r²SCAN gives an H atom (of a hydroxyl; nearest O at 0.965 and 2.54 Å; its O has In at 2.19 Å (which has 6 O), In at 2.20 Å (6 O)) at interstitial H (charge +1; as a hydroxyl; nearest metals In at 2.7 Å, In at 2.7 Å, Ga at 2.9 Å, In at 3.6 Å and Ga at 4.0 Å) in InGaZnO4 (amorphous, low density, 5.53 g/cm³) (remark: such values missed their lab check, which had only other elements; a learned potential made the glass) a quadrupole coupling C_Q of ²H of 0.307 MHz and a field-gradient asymmetry η of 0.04.